First-principles data

* an O vacancy holding one H in amorphous In-Ga-Sn oxide (In:Ga:Sn = 4:1:1), mean over sites: HSE06 (relaxed in HSE06) + transition-state theory with r2SCAN prefactors (remark: a learned potential made the glass; not checked against measurements; in r2SCAN it would probably ionise first at some sites) log₁₀ Γ (Γ in s⁻¹), minimum-barrier H hop between metal sites, charge +1, T = 100 °C -11.6, log₁₀ Γ (Γ in s⁻¹), minimum-barrier H hop between metal sites, charge +1, T = 250 °C -4.5, log₁₀ Γ (Γ in s⁻¹), minimum-barrier H hop between metal sites, charge +1, T = 400 °C -0.6
* substitutional Cu on W sites at the WSi2(110)/TaN(0001) interface (tetragonal WSi2, Ta-terminated WC-type TaN), A = 0.71 nm² per solute, coincidence lattice of 4:9 surface meshes, azimuthal rotation 0.2°, TaN strained by 3.1% and 2.3%: PBEsol (remark: the same calculation in r2SCAN missed its lab check; an idealized interface, with no sites tried inside the TaN; the conductor would break within itself first) Rice-Wang embrittlement energy per solute atom, signed negative for embrittlers and positive for cohesion enhancers, solute ending up on the WSi2 fracture surface -0.71 eV
* substitutional N on an O site with added H near the amorphous Al2O3/amorphous InGaZn4O7 interface, at a depth of 6.4 Å in amorphous InGaZn4O7 from interface 1: HISS (remark: one site in one model; a metastable level in HSE06; includes a wider rearrangement of the stack; the same calculation in HSE06 missed its lab check) Fermi level above the amorphous InGaZn4O7 VBM at which charge states +5 and +4 have equal formation energy 2.30 eV, Fermi level above the amorphous InGaZn4O7 VBM at which charge states +4 and +3 have equal formation energy 1.26 eV
* tetragonal (P42/nmc) ZrO2 with Si on 3.12% of the cation sites and Ce on 3.12% of the cation sites, stress-free, one quasi-random Zr30SiCeO64 cell: PBEsol (remark: the same calculation in r2SCAN+rVV10 missed its lab check) average clamped static dielectric constant 42.8, minimum principal static dielectric constant (clamped, constant strain) 22.9, intermediate principal low-frequency dielectric constant at constant strain, ionic plus electronic 51.8, largest eigenvalue of the static dielectric tensor at fixed strain 53.7
* amorphous indium gallium zinc oxide with an atomic ratio of In:Ga:Zn = 2:3:1, O atom (bonded to 2 Ga and 2 Zn; 3.90 Å from the defect) at interstitial H (charge -1; as H on metal; nearest metals In at 1.8 Å, Zn at 1.9 Å, Ga at 2.3 Å, In at 2.6 Å and In at 3.5 Å): LAK on r2SCAN geometries (remark: such values missed their lab check; a learned potential made the glass; usually not the lowest form at this charge; includes a lasting rearrangement of the glass) oxygen-17 quadrupolar coupling C_Q 3.34 MHz
* an O vacancy with added 2 H near the interface of monoclinic HfO2(001) on amorphous SiO2, 6.2 Å into the amorphous SiO2 from interface 1: HSE06 (remark: one site in one model; its depth differs with its charge; not checked against measurements) total binding energy with respect to 2 isolated H atoms (positive = stable), with the charge state held at +1 4.27 eV
* amorphous InGaZnO4 with 6.9 OH per nm², band of the skeletal bend at OH bonded to Ga and In (mixed with the skeletal bend at C bonded to three C and N; In-O stretch of OH bonded to Ga and In; one mode per cell) at the reacting site before the step O-SiH2(NHtBu)* + H2O → O-SiH2(OH)* + tBuNH2 (earlier: SiH2(NHtBu)2 binds at O-H and loses NHtBu as tBuNH2), 1.2 nm² cell: r2SCAN+rVV10 (remark: not checked against measurements; one small patch, and a learned potential made the glass; less sure, as it couples to atoms that were held) per-cell infrared absorption intensity for light polarized normal to the surface 0.1 km/mol
* amorphous In-Ga-Zn oxide (In:Ga:Zn = 2:1:3), O atom (bonded to 1 In, 1 Ga and 2 Zn; to 1 In, 1 Ga and 1 Zn without the defect; 2.58 Å from the defect) at interstitial H (charge -1; as a hydroxyl; nearest metals Zn at 2.4 Å, Ga at 2.5 Å, Ga at 2.5 Å, Ga at 2.6 Å and Zn at 3.3 Å): HSE06 on r2SCAN geometries (remark: such values missed their lab check; a learned potential made the glass; metals trap two of the electrons, and in HSE06 such forms are almost never as stable as charge +1; includes a lasting rearrangement of the glass) oxygen-17 quadrupolar coupling C_Q 4.67 MHz
* amorphous indium gallium zinc oxide with an atomic ratio of In:Ga:Zn = 1:1:2, Zn atom (bonded to 4 O; 2.66 Å from the defect) at interstitial H (charge -1; as a hydroxyl; nearest metals Zn at 2.5 Å, Zn at 2.5 Å, Zn at 2.7 Å, Ga at 2.8 Å and In at 3.1 Å): r2SCAN (remark: such values missed their lab check; a learned potential made the glass; it may ionize in a larger cell; metals trap two of the electrons, and in HSE06 such forms are almost never as stable as charge +1; includes a lasting rearrangement of the glass) ⁶⁷Zn C_Q 8.9 MHz, electric-field-gradient (EFG) asymmetry η 0.42
* amorphous indium gallium zinc oxide with an atomic ratio of In:Ga:Zn = 3:1:1, O atom (neighbours Ga at 1.86 Å (which has 4 O), In at 2.03 Å (4 O), Zn at 2.07 Å (4 O); 2.88 Å from the defect) at an O vacancy (charge +2; the missing O was bonded to 4 In; nearest metals In at 2.2 Å, In at 2.5 Å, In at 2.6 Å, In at 2.7 Å and In at 3.1 Å), spectrum broadened by 1 eV, photon energies calibrated using the experimental ZnO peak: r2SCAN with a full core hole (remark: not checked against measurements; a learned potential made the glass) O K-edge absorption cross section at the 1st of 4 peaks 0.27 Mb, cross section at the 2nd of 4 maxima in the O K-edge NEXAFS 1.07 Mb, O K-edge XANES peak cross-section (peak 3 of 4) 0.58 Mb, absolute height of the 4th of 4 oxygen K-edge XAS peaks 0.51 Mb
* Mo-site Nb next to a S-site P in an unsupported 2H-MoS2 monolayer: r2SCAN+rVV10 (remark: not checked against measurements) E_bind (neutral defects, positive means attraction) -0.03 eV
* ordered In0.25Al0.75P (P-43m), Pd_In defect, ordered alloy: r2SCAN with HSE06 band edges ZPL of the conduction-band-to-defect transition (initial charge state 0) 1.20 eV, relaxation energy for electron capture in charge state 0 0.20 eV, mean phonon energy E_ph for capture of an electron by the 0 charge state 36 meV, Huang–Rhys factor (lower bound) for electron capture in the 0 charge state 5.6, classical energy barrier to non-radiative electron capture by the defect in charge state 0 1.22 eV, emission linewidth at 300 K for electron capture by the 0 charge state 0.26 eV
* antipolar orthorhombic (Pbca) HfO2 doped with 12.5 cat.% Ce, 0% biaxial strain relative to the polar phase's (111) plane, lowest-energy orientation for this phase, one Hf28Ce4O64 SQS cell: r2SCAN+rVV10 CN_eff(Ce) 6.8, d_mean(Ce), bond length 2.268 Å, CN_eff(Hf) 6.8, d_mean(Hf), bond length 2.141 Å, CN_eff(O) 3.4, d_mean(O), bond length 2.151 Å
* Si(001)–HfO2 interface, Si atom (bonded to 1 O at 1.62 Å and 2 Si at 2.30 to 2.31 Å; 0.0 Å from the defect's centre; 0.9 Å into the Si from the interface) at a Si dangling bond (backed by two Si and one O) (charge +1; 0.9 Å into the Si from the interface) in a stack: HSE06 (remark: one small model of the interface) ground-state intrinsic atomic orbital (IAO) charge on the silicon atom 0.83 e
* gas-phase dissociative electron attachment e⁻ + GaMe2(SiMe3) → GaMe(SiMe3)⁻ + CH3: CCSD(T)//ωB97X-D3(BJ) (remark: not checked against measurements) 0 K thermochemical limit for the reaction 1.96 eV
* CaMgSi2O6 glass, reaction Ca-O + HF → Ca-F + H-O of one molecule with one Ca-O bond, at one typical 2.43 Å bond of the attacked CaO7 unit, leaving-group O attached to 1 Si and 3 Ca, its other bonds at 105°, 110° and 117° to this one: PBE0-D3(BJ) on r2SCAN+rVV10 geometries (remark: barely checked against measurements; a learned potential made the glass; other bonds change too; probably about 0.2 eV too low, to judge by coupled cluster on molecules; the search is unsure in glasses with a metal) E_TS (vs. free gas + empty glass) 0.27 eV, E_TS − E(lowest state of the molecule beside the bond) 0.85 eV
* bare Pt(111) substrate, ordered monolayer of the phosphonic acid C11H25O3P (R-PO(OH)2 → RPO3H* + ½ H2, R = undecyl), 2-molecule cell, 4.28 molecules/nm²: rev-vdW-DF2 gauche defect count of the molecular tails 0 per cell, mean count of surface attachment bonds 2 per molecule, mean O_ads–Pt_surf bond length 2.16 Å
* Hf0.5Zr0.5O2/SiO2/Si(001), O atom (bonded to 1 Si at 1.61 Å and 1 Zr at 1.98 Å with an angle of 145°; 4.9 Å from the defect's centre; 0.4 Å into the amorphous SiO2 from the SiO2/Hf0.5Zr0.5O2 interface nearest the channel's lower face) at interstitial H (charge -1; 2.2 Å into the amorphous SiO2 from the SiO2/Hf0.5Zr0.5O2 interface nearest the channel's lower face) in a stack: PBEsol ΔSCF on HSE06 geometries (remark: atoms' shifts narrowly missed their lab check; one small model of the interface) O 1s CLS vs. the average BE in the interior of the defect-free a-SiO2 layer atop the channel -1.55 eV, initial-state (ground-state) contribution to the O 1s CLS vs. the mean line in defect-free amorphous SiO2 on the upper face of the channel -0.87 eV, screening contribution to the O 1s CLS vs. the mean line in defect-free amorphous SiO2 on the upper face of the channel -0.68 eV
* amorphous SiOCN network in which 11% of the atoms are hydrogen (simulation cell Si40O40N18C10H14), reaction Si-O + HCl → Si-Cl + H-O of one molecule with one Si-O bond, for cleavage of one 1.63 Å bond chosen for its low transition- and final-state energies, with attack on Si bound to 4 O and the leaving O bridging 2 Si at 144°: r2SCAN+rVV10 (remark: this method missed its lab check on reaction energies; the glass is a bond-switching model) Gibbs free energy of reaction at 25 °C with each gas at 1 bar 0.19 eV, Gibbs free energy of reaction at 400 °C with each gas at 1 bar 0.76 eV, Gibbs free energy of reaction at 900 °C with each gas at 1 bar 1.50 eV
* interstitial C near the SiO2/4H-SiC interfaces on both polar faces (model 3), depth 4.9 Å in the amorphous SiO2 from interface 1 with the Si-face (0001) 4H-SiC, bonds to 1 O and 1 Si when charged +2, to 1 O and 2 Si when charged -1: r2SCAN (remark: one site in one model; a metastable level in HSE06; includes a wider rearrangement of the stack; the defect moves or rebonds away from this site; not converged with the cell's size; its depth differs with its charge; the same calculation in HSE06 missed its lab check) trap energy E_T − E_V for the +2/+1 transition, with E_V of 4H-SiC 0.09 eV
* H-terminated Ge(100)-(2×1) with one H per dimer atom, reaction Ge-H* + Hf(NEtMe)4 → Ge-NEtMe* + HfH(NEtMe)3 (ligand's swap with surface hydrogen), 1.28 nm² surface cell: rev-vdW-DF2//r2SCAN+rVV10 (remark: not checked against measurements) ΔE‡_overall, largest rise from any state to a subsequent one, desorption step included 1.52 eV
* surface reaction *HCl → *Cl + *H on the Ru(0001) surface already carrying 6.9 chlorine atoms per nm², surface cell area 1.02 nm²: optB88-vdW//rev-vdW-DF2 (remark: not checked against measurements; an adsorbed state may be short-lived) reaction energy relative to isolated adsorbed species, without coadsorbate interactions -0.64 eV
* H-terminated Si(100)-(2×1) (one H per dimer atom), etch step (*Si)2(*SiH)Si• + F2(g) → (*Si)2(*SiH)SiF + F(g) (the dangling bond taking F from F2), 1.18 nm² surface cell: r2SCAN+rVV10 (remark: not checked against measurements; other bonds change too) E(separated products) − E(separated reactants) -4.16 eV, final-state energy relative to the separated reactants (products still adsorbed) -8.20 eV, desorption energy of the gas-phase product 4.03 eV
* rutile titanium dioxide (P42/mnm), Rh_Ti defect, charge +2, spin 3/2, about C2 symmetry, nucleus: O with 3 Ti at 1.93 to 1.99 Å, 4.5 Å from the atom with the most spin, mean of 4 alike: DD-PBE0 on HSE06 geometries (remark: the ground state is unsure) a_iso(¹⁷O) -0.38 MHz, anisotropic ¹⁷O hyperfine coupling constant b (A∥ = a + 2b) -0.74 MHz, spin density integrated over the atom's Voronoi cell 0.011 electrons
* wurtzite gallium nitride (P63mc), Zn_Ga-Mg_Ga pair, charge 0, spin 1, about Cs symmetry, nucleus: Ga with 4 N at 1.94 to 1.95 Å, 4.91 Å from the atom with the most spin, mean of 2 alike: HSE06 (remark: probably depends on the cell's size) spin density integrated over the atom's Voronoi cell 0.000 electrons, s-orbital spin population in the atom's PAW sphere -0.002 electrons, d contribution to the site's PAW-sphere spin magnetisation 0.005 electrons
* hydroxylated α-Al2O3(0001), with 15.3 bridging OH per nm², band of the bend of OH bonded to two Al (the 3rd highest in wavenumber of 4 such; one mode per cell) at the reacting site after the step O-H* + MoF6 → O-MoF5* + HF, 1.4 nm² cell: r2SCAN+rVV10 (remark: such values missed their lab check in r2SCAN+rVV10; the product may have lower forms) wave number (harmonic) 775 cm^-1
* amorphous Al2O3 with an orthorhombic Hf0.5Zr0.5O2(100) overlayer, Al atom (bonded to 5 O at 1.82 to 2.02 Å; 2.9 Å from the defect's centre; 2.3 Å into the amorphous Al2O3 from the interface) at interstitial O (charge 0; 4.1 Å into the amorphous Al2O3 from the interface) in a stack: HSE06 (remark: one small model of the interface; the alloy is an ordered stand-in; a lower structure may be missing) ground-state intrinsic atomic orbital (IAO) charge on the aluminum atom 1.32 e
* TiSi2O6 glass, one H2O molecule, min.-energy site, 1 cell, d(center–nearest atom) = 2.46 Å in pristine glass, min. contact d(H···O) = 2.10 Å: r2SCAN+rVV10 (remark: not checked against measurements; a learned potential made the glass; bonds of the glass change) gas insertion energy E_ins (w.r.t. the free gas, negative for binding) -1.11 eV, ZPE term in the dissolution energy 0.12 eV
* 4H-silicon carbide (P63mc), H_i-Mg_Si pair, quasi-cubic (k) Si site, total magnetic moment 2 μB for q = +1 and 1 μB for q = 0, metastable configuration for q = +1: HSE06 (remark: such values missed their lab check) emission linewidth at 0 K for electron capture by the +1 charge state 0.32 eV
* zinc-blende gallium phosphide, C_i defect, defect charge +1, spin moment 1 μ_B, 1×10²⁰ defects per cm³, phonon-electron scattering not included: HSE06 (partly with r2SCAN force constants) + T-matrix and Boltzmann transport (remark: the same calculation in r2SCAN missed its lab check on dopants that give free carriers; the defect's scattering is probably a little low; leaves out scattering by the defect's spin or reorientation; from a small supercell, whose images affect the defect strongly) k_L (T = 200 K) 54.4 W/(m K), k_L (T = 400 K) 30.4 W/(m K), k_L (T = 600 K) 22.0 W/(m K)
* gaseous TaCl4(OiPr), name: tetrachloro(isopropoxo)tantalum: binary-encounter-Bethe (BEB) theory on G0W0 levels//ωB97X-D3(BJ) (remark: not checked against measurements) Maxwellian-averaged ionization rate coefficient at an electron temperature of 2 eV 4.7e-16 m³/s, Maxwellian-averaged ionization rate coefficient at an electron temperature of 3 eV 4.7e-15 m³/s, Maxwellian-averaged ionization rate coefficient at an electron temperature of 5 eV 3.5e-14 m³/s, Maxwellian-averaged ionization rate coefficient at an electron temperature of 10 eV 1.9e-13 m³/s
* Mo(PF3)6 adsorbed on the Mo/N-terminated (001) surface of β-Mo2N: rev-vdW-DF2 (remark: this method missed its lab check on binding energies) Gibbs free energy change on adsorption (harmonic) at 200 °C and 10 Pa 0.79 eV, Gibbs free energy change on adsorption (harmonic) at 300 °C and 10 Pa 1.07 eV, Gibbs free energy change on adsorption (harmonic) at 400 °C and 10 Pa 1.33 eV